Calculated properties

1. HfZr2TiO8 in I-42m, biaxially strained by +2% in the (001) plane: SevenNet-l3i5 (machine-learned potential) ΔE vs. the undeformed cell 12.46 meV atom⁻¹, average in-plane stress (tensile positive) 8.687 GPa